Simulation summary

Li2TaSbO6 (R3), +3% shear strain between [0001] and [11-20] by PBEsol → average nearest-neighbor distance 1.964 Å, shortest Li nearest-neighbour distance 1.970 Å, maximum distance from Li to its first-shell neighbors 2.022 Å